First-principles data

Cs2NaTbBr6 (Fm-3m)
functional: r²SCAN+rVV10
electron effective mass: 1.50 electron masses

Mg2Ag5Al3 (C2/m)
functional: r2SCAN
volume: 18.0 Å³ per atom

Mg2Ni3O8 (P63mc)
functional: r²SCAN+U
electron effective mass: 1.80 electron masses

CsMgGaF6 (Imma, No. 74)
functional: r2SCAN
electrons per atom (filled shells, Cs 5p): 5.9
band centre from the valence band top (filled shells, Cs 5p): -4.52 eV
electrons per atom (filled shells, Ga 4s): 0.4
band centre from the valence band top (filled shells, Ga 4s): -5.42 eV
electrons per atom (filled shells, Ga 4p): 0.6
band centre from the valence band top (filled shells, Ga 4p): -3.40 eV

NaBaBSe3 (C2/m, No. 12)
functional: r²SCAN+rVV10 shifted to the HSE06 gap
refractive index at long wavelengths: 2.22
electronic permittivity: 4.94
refractive index at 589 nm: 2.34
birefringence at long wavelengths: 0.296
birefringence at 589 nm: 0.367
Abbe number: 13

RbCdTiCl6 (Cc, No. 9)
functional: r²SCAN+U+rVV10 shifted to the HSE06 gap
calculated onset above band gap: 0.23 eV
onset of direct absorption at 10 per μm: 4.85 eV
direct absorption at 589 nm: 0.00 per μm
efficiency of an ideal solar cell 0.5 μm thick by direct absorption: 2.4 %

Nb6PtGe (Pm-3, No. 200)
functional: r2SCAN
mean Bader basin volume (Nb): 15.9 Å³
mean Bader basin volume (Pt): 22.8 Å³
mean Bader basin volume (Ge): 19.5 Å³

Nb3Se3S (P63/m, No. 176)
functional: r2SCAN
states at the Fermi level: 0.45 per eV per atom

Y4MgAuZn2 (R-3m)
functional: r2SCAN
remark: metallic, and in good metals electrons carry most of the heat
bulk over shear modulus: 2.06
longitudinal sound speed: 4.15 km/s
transverse sound speed: 2.26 km/s
mean sound speed: 2.52 km/s
Debye temperature: 261 K
minimum lattice thermal conductivity: 0.58 W/(m K)

Rb3CeY3Se8 (R-3m)
functional: r²SCAN+rVV10
mean Bader charge (Rb): 0.80 e
mean Bader charge (Ce): 1.86 e
mean Bader charge (Y): 1.97 e
mean Bader charge (Se): -1.27 e

LaMgAg2 (R-3m, No. 166)
functional: r2SCAN
field gradient Vzz (La): -3.55 ×10²¹ V/m²
field gradient's asymmetry (La): 0.00
quadrupole coupling size (La): 17.7 MHz
highest NQR line (La): 3.79 MHz
field gradient Vzz (Mg): 1.82 ×10²¹ V/m²
field gradient's asymmetry (Mg): 0.00

MgZr2 (R-3m)
functional: r2SCAN
mean Bader charge (Mg): 1.00 e
mean Bader charge (Zr): -0.50 e

ZrAuIn2 (P4/mmm, No. 123)
functional: r2SCAN
absorption of a small sphere in water (400 to 700 nm): 11 μm²/μm³
absorption of a small sphere in water (700 to 1350 nm): 5.9 μm²/μm³

Eu(BH4)3 (Fm-3c, No. 226)
functional: r2SCAN
mean Bader charge (Eu): 1.98 e
mean Bader charge (B): 1.80 e
mean Bader charge (H): -0.62 e

MgGa (C2/m, No. 12)
functional: r2SCAN
nearest neighbours (Ga–Ga): 2.65 Å
nearest neighbours (Mg–Ga): 2.88 Å

Sr2ZnCoO2S2 (P3m1, No. 156)
functional: r2SCAN
electron mass (in the ab plane): 4.4 m_e